First-principles data

- amorphous In-Ga-O with In:Ga = 1:5, Ga atom (bonded to 4 O; 2.82 Å from the defect) at interstitial H (charge -1; as a hydroxyl; nearest metals Ga at 2.5 Å, Ga at 2.6 Å, Ga at 2.8 Å, Ga at 3.0 Å and Ga at 3.2 Å): HSE06 on r2SCAN geometries (remark: such values missed their lab check; a learned potential made the glass; metals trap two of the electrons, and in HSE06 such forms are almost never as stable as charge +1; includes a lasting rearrangement of the glass) quadrupole coupling C_Q of ⁷¹Ga 12.5 MHz
- amorphous Ga-Zn-O with Ga:Zn = 1:1, Ga atom (bonded to 4 O; 3.80 Å from the defect) at interstitial H (charge -1; as a hydroxyl; nearest metals Zn at 2.3 Å, Zn at 2.4 Å, Ga at 2.6 Å, Zn at 2.9 Å and Ga at 2.9 Å): r2SCAN (remark: such values missed their lab check; a learned potential made the glass; metals trap two of the electrons; includes a lasting rearrangement of the glass) quadrupole coupling C_Q of ⁷¹Ga 16.3 MHz, field-gradient asymmetry η 0.55